First-principles data

1. BaZnO2 [P3121, #152]: PBE hole mass in the heaviest direction 5.74 mₑ, density-of-states mass of the holes 6.83 mₑ, holes' distance to the next band at their edge 0.05 eV, holes' least distance to the next band, among the states near their edge 0.00 eV
2. Ba2NbSbO6 [R3, #146]: r²SCAN hole mass in the heaviest direction 0.95 mₑ, holes' distance to the next band at their edge 2.05 eV, electrons' least distance to the next band, among the states near their edge 0.29 eV, holes' least distance to the next band, among the states near their edge 1.78 eV
3. CsMnAuTe2 [Cmme, #67]: r²SCAN+rVV10 hole mass in the heaviest direction 6.10 mₑ, holes' distance to the next band at their edge 0.17 eV, electrons' least distance to the next band, among the states near their edge 0.14 eV, holes' least distance to the next band, among the states near their edge 0.09 eV
4. In2Ga4O9 [P-3c1]: r²SCAN hole mass in the heaviest direction 4.64 mₑ, holes' distance to the next band at their edge 0.06 eV, electrons' least distance to the next band, among the states near their edge 1.41 eV, holes' least distance to the next band, among the states near their edge 0.00 eV, distance from the electrons' edge to the other spin's 0.00 eV, distance from the holes' edge to the other spin's 0.00 eV
5. ScOI [R-3m, #166]: r²SCAN hole mass in the heaviest direction 4.05 mₑ, holes' distance to the next band at their edge 0.00 eV, electrons' least distance to the next band, among the states near their edge 0.92 eV, holes' least distance to the next band, among the states near their edge 0.00 eV, mean hole mass within the layers in r2SCAN 0.47 mₑ
6. Cu3Ga7S12 [P-4, #81]: a calculation of effective masses (r²SCAN on HSE06+D3's structure, without spin-orbit coupling) (remark: or more) hole mass in the heaviest direction 50 mₑ
7. ZnNH [Pca21]: r²SCAN hole mass in the heaviest direction 14.96 mₑ, holes' distance to the next band at their edge 0.12 eV, electrons' least distance to the next band, among the states near their edge 2.45 eV, holes' least distance to the next band, among the states near their edge 0.06 eV, mean electron mass within the layers in r2SCAN 0.16 mₑ
8. GeH [P63/mmc]: r²SCAN (remark: or more) hole mass in the heaviest direction 50 mₑ
9. CsMnSb [P4/nmm, #129]: r²SCAN+rVV10 (remark: or more) hole mass in the heaviest direction 50 mₑ
10. CaZn2As2 [P-3m1, #164]: r²SCAN hole mass in the heaviest direction 0.59 mₑ, holes' distance to the next band at their edge 0.00 eV, electrons' least distance to the next band, among the states near their edge 0.67 eV, holes' least distance to the next band, among the states near their edge 0.00 eV, mean mass of the heavier carrier 0.33 mₑ
11. CaAc2O3Te [C2/m, #12]: r²SCAN (remark: or more) hole mass in the heaviest direction 50 mₑ
12. InGaPS [P-3m1, #164]: r²SCAN+rVV10 hole mass in the heaviest direction 2.05 mₑ, holes' distance to the next band at their edge 0.64 eV, electrons' least distance to the next band, among the states near their edge 0.93 eV, holes' least distance to the next band, among the states near their edge 0.46 eV, distance from the electrons' edge to the other spin's 0.00 eV, distance from the holes' edge to the other spin's 0.00 eV
13. TcSeS [F-43m, #216]: r²SCAN hole mass in the heaviest direction 0.53 mₑ, density-of-states mass of the holes 1.08 mₑ, holes' distance to the next band at their edge 0.00 eV, holes' least distance to the next band, among the states near their edge 0.00 eV
14. AgI [Cmcm, #63]: r²SCAN+rVV10 hole mass in the heaviest direction 18.65 mₑ, holes' distance to the next band at their edge 0.30 eV, electrons' least distance to the next band, among the states near their edge 0.00 eV, holes' least distance to the next band, among the states near their edge 0.20 eV
15. Bi2InSe4I [R3m, #160]: r²SCAN+rVV10 hole mass in the heaviest direction 13.13 mₑ, holes' distance to the next band at their edge 0.45 eV, electrons' least distance to the next band, among the states near their edge 0.52 eV, holes' least distance to the next band, among the states near their edge 0.39 eV, mean hole mass within the layers 1.36 mₑ
16. rock-salt SrTe [Fm-3m]: r²SCAN hole mass in the heaviest direction 0.677 mₑ, holes' distance to the next band at their edge 0.00 eV
17. LuAgSe2 [P-421m, #113]: r²SCAN hole mass in the heaviest direction 0.59 mₑ, holes' distance to the next band at their edge 0.52 eV, electrons' least distance to the next band, among the states near their edge 0.12 eV, holes' least distance to the next band, among the states near their edge 0.40 eV
18. kyawthuite (BiSbO4): r²SCAN hole mass in the heaviest direction 9.98 mₑ, holes' distance to the next band at their edge 0.26 eV, electrons' least distance to the next band, among the states near their edge 0.74 eV, holes' least distance to the next band, among the states near their edge 0.10 eV, distance from the electrons' edge to the other spin's 0.00 eV, distance from the holes' edge to the other spin's 0.00 eV
19. 2H-MoTe2: r²SCAN hole mass in the heaviest direction 1.90 mₑ, holes' distance to the next band at their edge 0.44 eV, electrons' least distance to the next band, among the states near their edge 0.46 eV, holes' least distance to the next band, among the states near their edge 0.02 eV, mean electron mass within the layers in r2SCAN 0.55 mₑ
20. Ag2TeBr6 [P-31m, #162]: r²SCAN+rVV10 hole mass in the heaviest direction 3.67 mₑ, holes' distance to the next band at their edge 0.11 eV, electrons' least distance to the next band, among the states near their edge 0.03 eV, holes' least distance to the next band, among the states near their edge 0.00 eV, mean hole mass within the layers 3.67 mₑ
21. Ba2ZnTeO6 [Fm-3m, #225]: r²SCAN+rVV10 hole mass in the heaviest direction 2.17 mₑ, holes' distance to the next band at their edge 0.00 eV, least vertical distance from the electrons' band to the next, near its edge 4.05 eV, holes' least distance to the next band, among the states near their edge 0.00 eV, distance from the electrons' edge to the other spin's 0.00 eV, distance from the holes' edge to the other spin's 0.00 eV
22. ordered BSe0.5S0.5 [R-3m, #166]: r²SCAN hole mass in the heaviest direction 2.07 mₑ, density-of-states mass of the holes 1.15 mₑ, holes' distance to the next band at their edge 0.82 eV, holes' least distance to the next band, among the states near their edge 0.71 eV, limited density-of-states mass of the electrons 2.68 mₑ
23. NbSeS3 [P1]: r²SCAN+rVV10 hole mass in the heaviest direction 4.64 mₑ, holes' distance to the next band at their edge 1.53 eV, electrons' least distance to the next band, among the states near their edge 0.85 eV, least vertical distance from the holes' band to the next, near its edge 1.30 eV
24. CuAl5Se8 [F-43m]: r²SCAN hole mass in the heaviest direction 1.13 mₑ, holes' distance to the next band at their edge 0.31 eV, electrons' least distance to the next band, among the states near their edge 0.14 eV, holes' least distance to the next band, among the states near their edge 0.00 eV, distance from the electrons' edge to the other spin's 0.00 eV, distance from the holes' edge to the other spin's 0.00 eV
25. ZnAlSbSe [Pmm2, #25]: r²SCAN+rVV10 hole mass in the heaviest direction 2.03 mₑ, holes' distance to the next band at their edge 0.97 eV, electrons' least distance to the next band, among the states near their edge 1.25 eV, holes' least distance to the next band, among the states near their edge 0.50 eV, mean mass of the heavier carrier 0.32 mₑ
26. BiI2Cl [Immm, #71]: r²SCAN+rVV10 hole mass in the heaviest direction 1.41 mₑ, holes' distance to the next band at their edge 0.78 eV, electrons' least distance to the next band, among the states near their edge 1.69 eV, holes' least distance to the next band, among the states near their edge 0.25 eV
27. Na2SrSbH [I4/mcm, #140]: r²SCAN+rVV10 hole mass in the heaviest direction 2.40 mₑ, holes' distance to the next band at their edge 0.00 eV, electrons' least distance to the next band, among the states near their edge 0.00 eV, holes' least distance to the next band, among the states near their edge 0.00 eV, distance from the electrons' edge to the other spin's 0.00 eV, distance from the holes' edge to the other spin's 0.00 eV
28. Pb3GeTe4 [R3m, #160]: r²SCAN+rVV10 hole mass in the heaviest direction 0.47 mₑ, holes' distance to the next band at their edge 0.10 eV, electrons' least distance to the next band, among the states near their edge 0.11 eV, holes' least distance to the next band, among the states near their edge 0.07 eV, complexity factor of the holes 1.7
29. NbW2HSe6 [Cm, #8]: r²SCAN hole mass in the heaviest direction 1.04 mₑ, holes' distance to the next band at their edge 0.30 eV, electrons' least distance to the next band, among the states near their edge 0.10 eV, holes' least distance to the next band, among the states near their edge 0.20 eV, mean hole mass within the layers in r2SCAN 0.73 mₑ
30. ICl3 [P-1, #2]: r²SCAN+rVV10 hole mass in the heaviest direction 4.54 mₑ, holes' distance to the next band at their edge 0.60 eV, electrons' least distance to the next band, among the states near their edge 0.31 eV, holes' least distance to the next band, among the states near their edge 0.40 eV, distance from the electrons' edge to the other spin's 0.00 eV, distance from the holes' edge to the other spin's 0.00 eV
31. LaI5 [P21/m, #11]: r²SCAN+rVV10 hole mass in the heaviest direction 3.65 mₑ, holes' distance to the next band at their edge 0.41 eV, electrons' least distance to the next band, among the states near their edge 1.11 eV, holes' least distance to the next band, among the states near their edge 0.21 eV, distance from the electrons' edge to the other spin's 0.00 eV, distance from the holes' edge to the other spin's 0.00 eV
32. Li3FeN2 [Ibam, #72]: r²SCAN hole mass in the heaviest direction 5.06 mₑ, holes' distance to the next band at their edge 0.26 eV, electrons' least distance to the next band, among the states near their edge 0.05 eV, holes' least distance to the next band, among the states near their edge 0.00 eV, distance from the electrons' edge to the other spin's 0.00 eV, distance from the holes' edge to the other spin's 0.00 eV